Simulation summary

| Compound | System | Method | Remark | Thermochemical reaction threshold ΔE(0 K) [eV] |
|---|---|---|---|---|
| gas-phase ion-pair formation e⁻ + PtMe3(OH) → PtMe2(OH)⁻ + CH3⁺ + e⁻ | - | r2SCAN-D4//ωB97X-D3(BJ) | not checked against measurements | 10.07 |
| gas-phase dissociative ionization e⁻ + SbEtCl2 → SbCl2 + C2H5⁺ + 2 e⁻ | - | r2SCAN-D4//ωB97X-D3(BJ) | not checked against measurements | 10.45 |
| S⁺ + B + 2e⁻ channel in the electron ionization of gas-phase BS | - | B2GP-PLYP-D3(BJ)//ωB97X-D3(BJ) | not checked against measurements | 15.99 |
| electron-attachment-induced cleavage of vapor-phase SiOBr into neutral SiO and the atomic bromine anion | - | B2GP-PLYP-D3(BJ)//ωB97X-D3(BJ) | not checked against measurements | -2.03 |
| gas-phase dissociative ionization e⁻ + ZrCp(NH2)2 → ZrCp(NH2) + NH2⁺ + 2 e⁻ | - | PBE0-D3(BJ)//ωB97X-D3(BJ) | not checked against measurements | 15.29 |
| the gas-phase dissociative ionization e⁻ + ZrI3 → ZrI2⁺ + I + 2 e⁻ | - | B2GP-PLYP-D3(BJ)//ωB97X-D3(BJ) | not checked against measurements; includes a large, rough spin-orbit shift | 10.80 |
| the gas-phase dissociative electron attachment e⁻ + Mg(EtCp)2 → Mg(EtCp) + EtCp⁻ | - | PBE0-D3(BJ)//ωB97X-D3(BJ) | not checked against measurements | 1.68 |
| ion-pair production in the gas phase (e + AsI3 → AsI2⁺ + I⁻ + e) | - | PBE0-D3(BJ)//ωB97X-D3(BJ) | not checked against measurements | 7.00 |
| electron-impact ion-pair formation from gas-phase CH2FCH=CH2 giving CH2FCCH2⁺ and H⁻ | parent molecule: 3-fluoropropene | ωB97M-V//ωB97X-D3(BJ) | not checked against measurements | 11.79 |
| gas-phase dissociative ionization e⁻ + Ru(PhEt)(chd) → Ru(chd)⁺ + PhEt + 2 e⁻ | PhEt: ethylbenzene, chd: 1,3-cyclohexadiene | B2GP-PLYP-D3(BJ)//ωB97X-D3(BJ) | not checked against measurements | 9.84 |
| gas-phase dissociative electron attachment e⁻ + SiMe(OH)3 → Si(OH)3 + CH3⁻ | - | PBE0-D3(BJ)//ωB97X-D3(BJ) | not checked against measurements | 4.06 |
| ion-pair production in the gas phase (e + AsF2Cl → AsFCl⁺ + F⁻ + e) | - | ωB97M-V//ωB97X-D3(BJ) | not checked against measurements | 10.17 |